Computed values

1. Mg4Pt2Ga3, slab model of the (100) surface, ca. 14 Å thick, in the ordered crystal's own setting, outermost Mg sites occupied by Li: hybrid DFT (HSE06) calculated band gap 0.00 eV
2. Nb5Pt4Cu (P4/mmm), Nb_Pt[0] (site 1 of 2), vs. pure elements, 40 atoms/cell: r2SCAN+SOC (remark: doubtful: it includes the strain energy of another functional's geometry) defect formation energy 2.33 eV
3. Sn (Pa-3), (1 1 0) slab, 6.4 Å thick: hybrid DFT (HSE06) calculated band gap 0.00 eV [measured: bulk Sn (α (gray tin)): band gap = 0.0 eV]
4. C14 Laves phase CaCd2, (10-10) slab, 5.1 Å thick: DFT (PBEsol) surface energy 0.77 J/m²
5. Y2VAsO8 (I-4m2): DD-r2SCANH calculated widest gap near the Fermi level 6.091 eV, calculated gap between filled and empty levels 6.091 eV
6. CrFe2AlB4 (Pmmm), Ga_Al, substitution level 1/4: DFT (r2SCAN) density of states within about 0.4 eV of the Fermi level 0.353 states/eV per atom, spin polarisation near the Fermi level 11.84 %, net spin moment of the cell 16.61 μB, largest spin moment on one atom 1.546 μB
7. YCu4Zn2 (I4/mmm), (1 0 0) slab, 12.7 Å thick: DFT (r2SCAN) surface energy 1.55 J/m²
8. MoNi7 (Fm-3m): rVV10 density of states within about 0.4 eV of the Fermi level 1.492 states/eV per atom, spin polarisation near the Fermi level -17.94 %, largest spin moment on one atom 0.685 μB
9. BaNi2SnSb (P4/nmm), (1 0 0) slab, 4.5 Å thick: r2SCAN+rVV10 density of states within about 0.2 eV of the Fermi level 0.828 states/eV per atom
10. MgLaAgIn (F-43m): hybrid DFT (HSE06) (remark: doubtful: it includes the strain energy of another functional's geometry) energy of formation -0.43 eV per atom
11. PbSeO4 (P21/c), (0 0 1) slab, 10.5 Å thick: DFT (PBEsol) surface energy 0.24 J/m²
12. Sr2RuZnO6 (C2/m), Al_Zn, substitution level 1/4: DFT-LDA density of states within about 0.4 eV of the Fermi level 0.432 states/eV per atom, spin polarisation near the Fermi level 32.77 %, net spin moment of the cell 8.05 μB, largest spin moment on one atom 1.179 μB
13. InAlAsSb (R3m): r2SCAN+SOC (remark: doubtful: it includes the strain energy of another functional's geometry) energy of formation -0.31 eV per atom
14. BaBi3 (Pm-3m), (3 1 1) slab, 9.1 Å thick: DFT (r2SCAN) work function 3.20 eV
15. rhombohedral BiFeO3 (R3c), Sr substituting for Bi, 1 in 8: DFT (r2SCAN) lattice constant a 5.557 Å, lattice constant c 13.80 Å, mean distance from the doped site to its 6 nearest neighbours 2.577 Å, change in volume per atom -1.188 %
16. TaAu5 (C2/m): PET-OMAD-S (machine-learned potential) volume 17.1 Å³ per atom
17. ordered ZnS0.75Te0.25 (R3m), (11-20) slab, 7.8 Å thick: HSE12s+SOC electron affinity 3.23 eV
18. Ca4Cu (Pm-3m), O_i[0], periodic cell with 40 atoms: DFT (r2SCAN) largest shift of a host atom 0.466 Å
19. NaH3N2C2O3 (P21/m), F_O (site 1 of 3), substitution level 1/12: DFT-LDA net spin moment of the cell 1 μB, largest spin moment on one atom 0.549 μB
20. wurtzite ZnS (P63mc), Pd_Zn, substitution level 1/18: DFT (r2SCAN) lattice constant a 3.796 Å, lattice constant c 6.302 Å, mean distance from the doped site to its 4 nearest neighbours 2.406 Å, change in volume per atom 0.398 %
21. TiZn3 (P63/mmc), (0001) surface, 10.7 Å film: hybrid DFT (HSE06) work function 3.83 eV
22. Ta4TiWMo10 (Cmmm): EAM (force field) bulk modulus 239 GPa
23. beta-Ga2O3 (C2/m), Ni_Ga (6-fold site), dopant: Ni, 25%: LDA+U net spin moment of the cell 3 μB, largest spin moment on one atom 2.069 μB
24. VFeIrRh (I-4m2), neutral Fe-on-Rh antisite, 32-atom cell: DFT (PBEsol) (remark: doubtful) mean outward shift of the defect site's first shell of neighbours -0.034 Å, largest shift of a host atom 0.062 Å